* amorphous In-Ga-Zn-O (In:Ga:Zn = 4:2:3), metal atom (of those within 4 Å) whose 1s level changes most at an O vacancy (charge +2): r2SCAN (remark: such values missed their lab check, which had only other elements; a learned potential made the glass; some sites include a lasting rearrangement of the glass) average absolute ¹¹⁵In quadrupole coupling constant C_Q over 11 sites occupied by In 243 MHz, smallest absolute ¹¹⁵In quadrupole coupling constant C_Q among 11 sites where the atom is In 166 MHz, maximum magnitude of the ¹¹⁵In quadrupolar coupling constant C_Q over 11 In sites 360 MHz, SD (1σ) of abs(C_Q) for ¹¹⁵In over 11 In sites 57 MHz, absolute value of C_Q(¹¹⁵In), averaged over the 4 sites with 4-fold oxygen coordination 224 MHz, absolute value of C_Q(¹¹⁵In), averaged over the 7 sites with 5-fold oxygen coordination 255 MHz
* In2O3 with an amorphous structure, metal atom (of those within 4 Å) whose 1s level changes most at interstitial H (charge +1): LAK on r2SCAN geometries (remark: such values missed their lab check, which had only other elements; a learned potential made the glass; some sites aren't minima in HSE06; some sites include a lasting rearrangement of the glass) average absolute ¹¹⁵In quadrupole coupling constant C_Q over 29 sites occupied by In 208 MHz, smallest absolute ¹¹⁵In quadrupole coupling constant C_Q among 29 sites where the atom is In 80 MHz, maximum magnitude of the ¹¹⁵In quadrupolar coupling constant C_Q over 29 In sites 309 MHz, SD (1σ) of abs(C_Q) for ¹¹⁵In over 29 In sites 55 MHz, absolute value of C_Q(¹¹⁵In), averaged over the 13 sites with 5-fold oxygen coordination 223 MHz, absolute value of C_Q(¹¹⁵In), averaged over the 14 sites with 6-fold oxygen coordination 192 MHz
* amorphous In-Ga-Zn-O (In:Ga:Zn = 5:1:6), metal atom (of those within 4 Å) whose 1s level changes most at an O vacancy (charge +2): r2SCAN (remark: such values missed their lab check, which had only other elements; a learned potential made the glass; some sites aren't minima in HSE06; some sites include a lasting rearrangement of the glass) average absolute ¹¹⁵In quadrupole coupling constant C_Q over 14 sites occupied by In 288 MHz, smallest absolute ¹¹⁵In quadrupole coupling constant C_Q among 14 sites where the atom is In 73 MHz, maximum magnitude of the ¹¹⁵In quadrupolar coupling constant C_Q over 14 In sites 589 MHz, SD (1σ) of abs(C_Q) for ¹¹⁵In over 14 In sites 127 MHz, absolute value of C_Q(¹¹⁵In), averaged over the 7 sites with 4-fold oxygen coordination 335 MHz, absolute value of C_Q(¹¹⁵In), averaged over the 6 sites with 5-fold oxygen coordination 241 MHz
* amorphous In-Ga-Zn-O (In:Ga:Zn = 2:1:3), nearest metal to an H on metal at an O vacancy holding one H (charge +1): LAK on r2SCAN geometries (remark: such values missed their lab check, which had only other elements; a learned potential made the glass; some sites include a lasting rearrangement of the glass) average absolute ¹¹⁵In quadrupole coupling constant C_Q over 7 sites occupied by In 220 MHz, smallest absolute ¹¹⁵In quadrupole coupling constant C_Q among 7 sites where the atom is In 102 MHz, maximum magnitude of the ¹¹⁵In quadrupolar coupling constant C_Q over 7 In sites 414 MHz, SD (1σ) of abs(C_Q) for ¹¹⁵In over 7 In sites 100 MHz, average of abs(C_Q) for indium-115 over the 4 sites where it is bound to 4 O and 1 H 279 MHz, average of abs(C_Q) for indium-115 over the 3 sites where it is bound to 5 O and 1 H 140 MHz
* melt-quenched amorphous InGaZnO4 (quench rate 3 K/ps), metal with a share of the trapped electrons at an O vacancy (charge 0): LAK on r2SCAN geometries (remark: such values missed their lab check, which had only other elements; a learned potential made the glass; some sites may ionize in a larger cell; some sites include a lasting rearrangement of the glass) average absolute ¹¹⁵In quadrupole coupling constant C_Q over 22 sites occupied by In 267 MHz, smallest absolute ¹¹⁵In quadrupole coupling constant C_Q among 22 sites where the atom is In 74 MHz, maximum magnitude of the ¹¹⁵In quadrupolar coupling constant C_Q over 22 In sites 482 MHz, SD (1σ) of abs(C_Q) for ¹¹⁵In over 22 In sites 108 MHz, absolute value of C_Q(¹¹⁵In), averaged over the 4 sites with 3-fold oxygen coordination 365 MHz, absolute value of C_Q(¹¹⁵In), averaged over the 9 sites with 4-fold oxygen coordination 271 MHz